First-principles data

| Compound | Space group | Case | Method | Remark | E_surf [J m-2] |
|---|---|---|---|---|---|
| ZrRuNiIn | F-43m | (110) slab, 6.7 Å thick film | MACE-MPA-0 (machine-learned potential) | - | 1.37 |
| NbFeIrAl | F-43m | (110) slab, 8.6 Å thick film | r2SCAN+rVV10 | doubtful: it includes the strain energy of another functional's geometry | 2.47 |
| Y2Ag2Sn | P4/mbm | (100) slab, 11.4 Å thick film | hybrid DFT (HSE06) | doubtful: it includes the strain energy of another functional's geometry | 1.03 |
| TiW2AgAl5 | Fmm2 | (010) slab, 6.7 Å thick film | SG4 | doubtful: it includes the strain energy of another functional's geometry | 2.00 |
| post-perovskite NaCoF3 | - | (110) slab, 5.7 Å thick film | MACE-MPA-0 (machine-learned potential) | - | 0.51 |
| rutile WO2 | P42/mnm | (101) surface, 4.7 Å film | DFT-PBEsol | - | 1.40 |
| Mg4La2PtAg | Amm2 | (110) slab, 9.7 Å thick film | vdW-DF2 | doubtful: it includes the strain energy of another functional's geometry | 1.05 |
| Zr3N2 | Immm | (100) surface, 9.8 Å film | DFT (r2SCAN) | - | 2.63 |
| CdSnS2 | P63mc | (11-20) surface, 10.2 Å film | DFT (r2SCAN) | - | 0.16 |
| TiNiCu2 | P4/nmm | (100) slab, 9.2 Å thick film | hybrid DFT (HSE06) | doubtful: it includes the strain energy of another functional's geometry | 2.19 |
| Sc2Co3Al | P63/mmc | (10-10) surface, 8.7 Å film | MACE-MPA-0 (machine-learned potential) | - | 1.88 |
| Ti2WAl | Fm-3m | (110) slab, 11.1 Å thick film | DFT (r2SCAN) | - | 2.37 |
| YGeBi | Cmcm | (001) surface, 6.2 Å film | r2SCAN+rVV10+SOC | doubtful: it includes the strain energy of another functional's geometry | 0.96 |
| Cr8Co | I4/mmm | (110) surface, 11.9 Å film | DFT (r2SCAN) | doubtful | 2.74 |
| cerium disilicide | I41/amd | (110) slab, 8.6 Å thick film | hybrid DFT (HSE06) | doubtful: it includes the strain energy of another functional's geometry | 0.95 |
| Sr3Cd2P4 | C2/m | (010) slab, 4.3 Å thick film | DFT (LDA) | doubtful: it includes the strain energy of another functional's geometry | 0.95 |